First-principles data

| Formula | Space group | System | Theory | Computed band gap [eV] |
|---|---|---|---|---|
| rhombohedral Ga8 Pt6 Si1 | R-3, no. 148 | (10-11) surface plane, 11.7 Å film | r2SCAN+SOC | 0.0 |